First-principles data

Calculations on interstitial Ca in diamond cubic Si in Fd-3m (charge 0, spin 1, about C3v symmetry) with HSE (remark: probably depends on the cell's size) yield a total net spin on calcium atoms of 0.12 electrons and a total net spin on silicon atoms of 1.88 electrons.

Calculations on the (Ca_Y–H_i) defect complex in cubic Y2O3 (charge state -1, total spin 1/2, Y site with CN = 6 (avg. Y–O 2.28 Å), point group ≈ C1) with HSE (remark: this charge is never the stable one) yield a total net spin on calcium atoms of 0.00 electrons, a total net spin on hydrogen atoms of 0.58 electrons, a total net spin on oxygen atoms of 0.42 electrons and a total net spin on yttrium atoms of 0.00 electrons.

With r2SCAN on HSE06 geometries, we obtain for the (Ca_Ga–Sn_Ga) defect complex in hexagonal GaN (q = +1, S = 1/2, approximately C1 symmetry) a total net spin on calcium atoms of 0.04 electrons, a total net spin on gallium atoms of -0.03 electrons, a total net spin on nitrogen atoms of 0.99 electrons and a total net spin on tin atoms of 0.00 electrons.